Simulation summary

r²SCAN+rVV10 gives orthorhombic Co$_2$Y$_5$Te$_2$ (space group Cmcm) a shear modulus of 37.8 GPa, a Young's modulus of 95.2 GPa, a Poisson ratio of 0.26, a density of 6.06 g/cm³, a hydrostatic bulk modulus of 65.8 GPa and a universal anisotropy index of 0.17.